First-principles data

compound & system & theory & remark & sum of the lowest formation energy and the long-range migration barrier, charge +1 [eV] \\
\hline
interstitial H in amorphous In-Ga-Zn-O with an In:Ga:Zn atomic ratio of 5:1:6 & sample #2 (162 atoms), Fermi level at the CBM, relative to ½H2 & HISS & a learned potential made the glass; the activation energy is too high, to judge by measurements & 0.22 \\
H interstitial in amorphous SnO2 & sample #5 (156 atoms), Fermi level at the CBM, relative to ½H2 & r²SCAN & a learned potential made the glass; the activation energy is too high, to judge by measurements on In-Ga-Zn oxides & -0.74 \\
interstitial H in amorphous In-Sn-Zn-O with an In:Sn:Zn atomic ratio of 1:1:1 & sample #4 (150 atoms), Fermi level at the CBM, relative to ½H2 & HISS & a learned potential made the glass; the activation energy is too high, to judge by measurements on In-Ga-Zn oxides & 0.22 \\
interstitial H in amorphous In-Ga-Zn-O with an In:Ga:Zn atomic ratio of 3:1:2 & sample #7 (168 atoms), Fermi level at the CBM, relative to ½H2 & HSE06 (relaxed in HSE06) & a learned potential made the glass; the activation energy is too high, to judge by measurements & 0.09 \\
interstitial H in amorphous In-Ga-Zn-O with an In:Ga:Zn atomic ratio of 4:1:1 & sample #2 (174 atoms), Fermi level at the CBM, relative to ½H2 & r²SCAN & a learned potential made the glass; the activation energy is too high, to judge by measurements & -0.16 \\
interstitial H in amorphous In-Ga-Zn oxide (In:Ga:Zn = 1:1:2) & 162-atom sample no. 3, Fermi level at the conduction band minimum, against ½H2 & DD-PBE0 & a learned potential made the glass; the activation energy is too high, to judge by measurements & 0.51 \\
a-In-Ga-O (In:Ga = 2:1) containing an H_i defect & sample #4 (180 atoms), Fermi level at the CBM, relative to ½H2 & HSE & a learned potential made the glass; the activation energy is too high, to judge by measurements & 0.06 \\